First-principles data

ordered Ga0.2In0.8As0.2P0.8 (R3m) by PBEsol => volume per atom 24.9 Å³ per atom
Sr3AsClBr2 (P4/mmm) by PBEsol (remark: without LO-TO splitting) => highest optical phonon frequency at Γ 170 cm-1
TaSn2S6 (R-3), +2.25% shear strain between [11-20] and [0001] by r²SCAN+rVV10 => mean NN distance 2.497 Å, d_min(Ta–first shell) 2.469 Å, distance from tantalum to the furthest atom in its first coordination sphere 2.471 Å
ordered Mg0.5Zn0.5Se0.5Te0.5 (Pmm2) by PBEsol => Debye temperature from elastic wave velocities 220.6 K